First-principles data

According to transition-state theory on rev-vdW-DF2 with r2SCAN+rVV10's prefactor, a single germanium adatom on a bare InP(110) surface (remark: the same calculation in r2SCAN+rVV10 missed its lab check on barriers; a lower route may have been missed; the prefactor is assumed, and may be tenfold off) has a rate per path of hopping in the second easiest direction (25 °C) of 11 s⁻¹, a rate per path of hopping in the second easiest direction (100 °C) of 2100 s⁻¹, a rate per path of hopping in the second easiest direction (250 °C) of 880000 s⁻¹ and a rate per path of hopping in the second easiest direction (400 °C) of 2.5e+07 s⁻¹. According to transition-state theory on r2SCAN+rVV10, an individual V atom on an uncovered AlN(10-10) substrate (remark: this method missed its lab check on barriers; the search for paths was incomplete; a saddle lies slightly off the traced path; assumes that the spin changes freely along the path) has a rate per path of hopping in the second easiest direction (25 °C) of 2.6e-18 s⁻¹, a rate per path of hopping in the second easiest direction (100 °C) of 4e-12 s⁻¹, a rate per path of hopping in the second easiest direction (250 °C) of 4.7e-05 s⁻¹ and a rate per path of hopping in the second easiest direction (400 °C) of 0.39 s⁻¹.